Computed values

crystal; symmetry; case; method; remark; result
OSn; -; freestanding sheet; DFT (PBEsol); -; wavenumber of the lowest-lying optical phonon at the Brillouin zone centre (negative if imaginary) 107.3 cm^-1
CaFeH6Mg; F-43m; +1.5% equibiaxial strain in (110); DFT (PBEsol); -; wavenumber of the lowest-lying optical phonon at the Brillouin zone centre (negative if imaginary) 165.1 cm^-1
HfN8Si5; R-3m; -; PET-OMat-S (machine-learned potential); -; wavenumber of the lowest-lying optical phonon at the Brillouin zone centre (negative if imaginary) 110.0 cm^-1
Ge2HfO6Si; P4/mmm; -; MACE-MPA-0 (machine-learned potential); -; wavenumber of the lowest-lying optical phonon at the Brillouin zone centre (negative if imaginary) -348.8 cm^-1
FeNiOS; R3m; -; PET-OMat-S (machine-learned potential); doubtful: it relaxed to a cell whose proportions differ from the given one's by over 8%; wavenumber of the lowest-lying optical phonon at the Brillouin zone centre (negative if imaginary) -25.98 cm^-1
MoN8Nb7; Pmm2; -; PET-OMat-S (machine-learned potential); -; wavenumber of the lowest-lying optical phonon at the Brillouin zone centre (negative if imaginary) 128.1 cm^-1
Na6Cl5Br; Cmmm; -0.5% biaxial strain in the (010) plane; DFT (PBE); -; "wavenumber of the lowest-lying optical phonon at the Brillouin zone centre (negative if imaginary) 61.53 cm^-1; direction-averaged optical dielectric constant 2.548; static refractive index n(0) averaged over directions 1.596"
hcp Cd; -; uniaxial strain ε = +2.25% along [11-20]; PET-MAD-S 1.6 (machine-learned potential); -; wavenumber of the lowest-lying optical phonon at the Brillouin zone centre (negative if imaginary) 31.71 cm^-1
CsO6Se2; Fd-3m; -; MACE-MPA-0 (machine-learned potential); -; wavenumber of the lowest-lying optical phonon at the Brillouin zone centre (negative if imaginary) -216.8 cm^-1
ordered Hf0.5Ti0.5N; P4/mmm; uniaxial strain ε = -1.6% along [110]; DFT (PBE); -; wavenumber of the lowest-lying optical phonon at the Brillouin zone centre (negative if imaginary) 198.9 cm^-1
Na2SeO; P31m; -; DFT (PBEsol); -; wavenumber of the lowest-lying optical phonon at the Brillouin zone centre (negative if imaginary) -65.25 cm^-1
ordered Si0.5Ge0.5; P3m1; +3.6% equibiaxial strain in (0001); Tersoff (force field); -; wavenumber of the lowest-lying optical phonon at the Brillouin zone centre (negative if imaginary) 92.83 cm^-1